First-principles data

formula & system & theory & remark & intensity-weighted average harmonic wavenumber [cm-1] & band position with Morse anharmonic correction [cm-1] & harmonic vibrational frequency upon H-to-D isotopic substitution [cm-1] \\
\hline
otherwise H-covered Si(110) & band of the Si-H stretch of SiH bonded to three Si (3 modes per cell) at the reacting site after the step PH3(g) → PH2* + H* (at two bonded surface atoms (bare Si and bare Si)), 1.3 nm² cell & r2SCAN+rVV10 & the product may have lower forms & 2158 & 2079 & 1552 \\